DFT-PBEsol gives a neutral Ge vacancy in α-PbO2-type GeO2 in Pbcn (24-atom cell) a total spin moment ms of the cell of 4 Bohr magnetons and a highest spin moment of any atom of 0.495 Bohr magnetons.
DFT-PBEsol gives P substituting for O (P_O) (site 3 of 3) in Ruddlesden–Popper Zr2Ba3O7 (1 in every 14 substituted) (remark: doubtful) a total spin moment ms of the cell of 0.333 Bohr magnetons and a highest spin moment of any atom of 0.096 Bohr magnetons.
DFT-PBEsol predicts that a neutral Pb-on-Se antisite in Li4PbSe2I2 in P4/mmm (36-atom cell) has a total spin moment ms of the cell of 2 Bohr magnetons and a highest spin moment of any atom of 0.326 Bohr magnetons.
DFT (LDA) predicts that a neutral F vacancy defect (v_F) in elpasolite AlNaK2F6 (40 atoms/cell) has a total spin moment ms of the cell of 1 Bohr magnetons and a highest spin moment of any atom of 0.616 Bohr magnetons.
rev-vdW-DF2 predicts that I substituting for Se (I_Se) (next to 3 Sc) in Sc2Pb2Se5 in #164 (1 in every 20 substituted) (remark: doubtful) has a total spin moment ms of the cell of 0.330 Bohr magnetons and a highest spin moment of any atom of 0.013 Bohr magnetons.
HSE03 gives As substituting for S (As_S) in GaTlSSe in #187 (1 in every 8 substituted) (remark: doubtful) a total spin moment ms of the cell of 0.939 Bohr magnetons.
DFT (LDA) gives Bi substituting for Te (Bi_Te) in GaInSeTe in #187 (1 in every 8 substituted) (remark: doubtful: the moment doesn't fit the electron count, so bands are partly filled on this k-mesh) a total spin moment ms of the cell of 0.562 Bohr magnetons and a highest spin moment of any atom of 0.105 Bohr magnetons.
WC gives a neutral Sr-on-Ti antisite in cubic SrTiO3 in Pm-3m (40-atom cell) (remark: doubtful: the moment doesn't fit the electron count, so bands are partly filled on this k-mesh) a total spin moment ms of the cell of 0.667 Bohr magnetons and a highest spin moment of any atom of 0.088 Bohr magnetons.